DFT results

We ran r2SCAN on defect-free O site near the all-amorphous interface of Al₂O₃ on InGaZn₄O₇ (5.1 Å into the amorphous Al2O3 from interface 2, total charge +1, reaction: O-H → H on another O, sought towards the channel's middle) (remark: one path at one site in one model; the products have a lower arrangement; not checked against measurements) and found that its ETS − EFS is 0.62 eV and its EFS − EIS is 0.99 eV. We ran HSE06-D3(BJ)//r²SCAN+rVV10 on the etch step (*O)3Ti(OH) + HF(g) + H2O(g) → (*O)3TiF + H2O(g) + H2O(g) (HF replacing OH, with H2O as the proton's relay; Ti in place of the reacting Si atom) on low-cristobalite SiO₂(101) carrying 4.9 single silanol (≡Si–OH) sites per nm² (1.63 nm² cell) (remark: r2SCAN+rVV10 missed its lab check on barriers; a barrierless path may exist; a higher saddle may lie on the way; the saddle covers only a later part of the step; the saddle covers only part of the step) and found that its energy barrier for the back reaction from the adsorbed product complex is 0.19 eV. We ran HSE06 on a Si dangling bond (backed by three Si, a centre of the Pb family) near the interface of Si₂N₂O on (001)-oriented Si (0.8 Å into the Si from interface 1, total charge +1, reaction: Si-H → bare Si + H in a nearby bond) (remark: one path at one site in one model; this method missed its lab check) and found that its ETS − EFS is 0.87 eV. We ran LC-ωPBE on a Ge DB backed by three Ge atoms near the Ge(001)/GeO₂ interface (1.5 Å into the Ge from interface 2, total charge 0, reaction: Ge• + HF → Ge-F + H) (remark: one path at one site in one model; the released atom ends up bonded, not free; more than one step, with one saddle converged; not checked against measurements) and found that its ETS − EFS is 0.71 eV. We ran r²SCAN+rVV10 on silicon dangling bond with two Si neighbors and one O neighbor, near the interface between Si(001) and HfO₂ (0.6 Å into the Si from interface 2, the lower (001) face of Si against HfO2, total charge 0, reaction: Si• + NH3 → Si-NH2 + H) (remark: one path at one site in one model; the bonds that change differ from those named; the released atom ends up bonded, not free; not checked against measurements) and found that its ETS − EFS is 0.54 eV. When the etch step *GaCl + *N + HF(g) + HF(g) → *GaCl-F + *N-H + HF(g) (HF splitting its H-F bond over GaCl and N, with a second HF as the proton's relay) on GaN(0001), with three Cl for every four top Ga atoms (at a site where one N atom starts bonded to Ga at 1.93, Ga at 1.94, Ga at 1.95, Ga at 1.98 Å, 1.05 nm² cell) is calculated with r²SCAN+rVV10 (remark: not checked against measurements; a higher saddle may lie on the way; other bonds change too; the polar slab has an unscreened field; the product isn't quite the equation's; the saddle covers only a later part of the step; the saddle covers only part of the step), the activation energy of the reverse reaction, measured from an intermediate is 0.78 eV. When the etch step (*C)SiH3 + H(g) → *C• + SiH4(g) (H• breaking the last Si-C back bond, from the Si side; once the site has reacted with 2 H2) on hydrogen-terminated 4H-SiC(0001) with one Si-H bond per top-layer Si atom (0.98 nm² cell) is calculated with HSE06-D3(BJ)//r²SCAN+rVV10 with a ωB97M-V cluster correction (remark: r2SCAN+rVV10 missed its lab check on barriers; a lower path may exist; may include the relief of strain in an etched pit; on the hexagonally stacked one of this polytype's two terraces; other bonds change too; semilocal DFT tends to lower or remove radicals' barriers), the reverse activation barrier measured from an intermediate state is 2.45 eV. We ran r²SCAN+rVV10 on the reaction Ge2H6(g) → GeH3* + GeH3* (dissociative adsorption) at two bonded surface atoms (bare Ge and bare Ge) on otherwise H-terminated Si(110) (1.25 nm² cell) (remark: this method missed its lab check on barriers; other bonds change too; the product isn't quite the equation's) and found that its energy barrier of the reverse step is 0.82 eV.